Calculated properties

* the transition state of the gas-phase reaction MoOCl4 + B(OH)(OSiH3)2 → MoO(OB(OSiH3)2)Cl3 + HCl, singlet path; second reactant: a molecular model of boron's hydroxyl; surface modeled: silica: ωB97X-D3(BJ) d(H–Cl) of the forming bond 1.51 Å, MBO of the forming H–Cl bond 0.58
* RhCl(CO)2 + N2H4 → Rh(NH2NH)(CO)2 + HCl TS (protolysis, gas phase), singlet channel, step 1 out of 2: ωB97X-D3(BJ) H-Cl bond distance (bond that forms during the reaction) 2.11 Å, hydrogen-chlorine bond order from Mayer analysis for the bond that the reaction forms 0.19
* product complex (PC) for TiCl4 + N2H4 → Ti(NH2NH)Cl3 + HCl (protolysis, gas phase), singlet spin state: ωB97X-D3(BJ) H-Cl bond distance (bond that forms during the reaction) 1.30 Å, hydrogen-chlorine bond order from Mayer analysis for the bond that the reaction forms 0.93
* gas-phase transition state [WCl5···Si(OH)2(OSiH3)2]‡ leading to W(OSi(OH)(OSiH3)2)Cl4 + HCl, doublet path; second reactant: a molecular model of a geminal silanol; surface modeled: silica: ωB97X-D3(BJ) d(H–Cl) of the forming bond 1.49 Å, MBO of the forming H–Cl bond 0.59